First-principles data

DFT (r2SCAN) predicts that orthorhombic TaMoBC(010) (space group Cmcm, orthorhombic) (remark: on (010), C next to Ta, H to C) has an energy of CH4's fragments side by side in r2SCAN of 0.57 eV.
DFT (r2SCAN) gives trigonal sodium hafnium titanium nitride (NaHfTi2N4) (space group P3m1, trigonal) a density of 6.57 g/cm³, a cohesive energy of 6.08 eV/atom and a states at Fermi level of 0.298 per eV per atom.
DFT (r2SCAN) gives Tl7HgRu8O28 (space group R-3m) an energy to give off O2 of 0.97 eV per molecule and a mass that the first step gives off as O2 of 0.5 %.
r²SCAN+rVV10 predicts that orthorhombic potassium lutetium copper selenide (KLu2CuSe4) (space group Cmcm, orthorhombic) has a net moment of 0.00 μB/atom.
DFT (r2SCAN) predicts that monoclinic BaAg2SiSe2S2 (space group C2, monoclinic) has an energy of formation of -1.00 eV/atom.
DFT (r2SCAN) predicts that Pd16Se3 (space group C222) has a volume of 17.0 Å³/atom.
DFT (r2SCAN) gives the (130) surface of Sc3Ti2Ge3 (space group Cmcm) a surface energy of 1.29 J/m2.
DFT (r2SCAN) gives the (01-11) face of trigonal gold gallium aluminum oxide (Au2GaAlO4) (space group P-3m1, trigonal) (remark: may be polar) a surface energy of 1.20 J/m2.
DFT (r2SCAN) gives the (010) face of orthorhombic W4Co2InSn intermetallic (space group Cmcm, orthorhombic) a surface energy of 0.80 J/m2.
DFT (r2SCAN) gives the (331) surface of Pt (space group Fm-3m) a surface energy of 1.90 J/m2. When Pt (Fm-3m) is measured, the mean surface energy is 2.28 J/m² (solid at melting point).
DFT (r2SCAN) predicts that a helium interstitial defect (He_i) in rhombohedral magnesium hafnium nickel silicide (Mg3Hf3Ni15Si7) (space group R3m, rhombohedral) has a binding energy of one added He atom of -1.60 eV, a volume that one added He atom takes up of 4.1 Å³ and a change of the cell's net moment with one He atom added of 0.00 μB.
r²SCAN+rVV10 gives orthorhombic La2In3Bi3 intermetallic (space group Pmmm, orthorhombic) a computed band gap of 0.00 eV.
r²SCAN+rVV10 predicts that triclinic Sr16Ge3As2Te7 (space group P1, triclinic) has a shear modulus of 22 GPa and a Young's modulus of 55 GPa.
hybrid DFT (HSE06) gives CaSc7V7O28(SO4) (space group I222) a net moment of 0.00 μB/atom.
DFT (r2SCAN) predicts that a neutral oxygen monovacancy (V_O) in monoclinic Sr2SmSbO6 (space group P21/c, monoclinic) (remark: 4f moments left out) has a change of the net moment by a vacancy of 0.00 μB.
r²SCAN+rVV10 predicts that rhombohedral Hg6SiAs2S2F6 (space group R3m, rhombohedral) has a computed least direct gap of 2.77 eV.